Computed values

formula  space group  case  theory  remark  result
monoclinic Ni10SnMn  C2/m, No. 12  -  DFT-PBEsol  without LO-TO splitting  maximum zone-center phonon frequency (no LO-TO splitting) 304 cm^-1
Ba2SrZn3O6  C2  -  DFT-r2SCAN  -  static dielectric constant 13.3
orthorhombic SnPb3S2Se2  Cmmm, No. 65  -  DFT-PBEsol  without LO-TO splitting  maximum zone-center phonon frequency (no LO-TO splitting) 215 cm^-1
cubic ZnAgPd2  Fm-3m, No. 225  at 16 GPa  DFT-HSE06  -  lowest optical phonon frequency at Γ (imaginary shown as negative) 176.1 cm^-1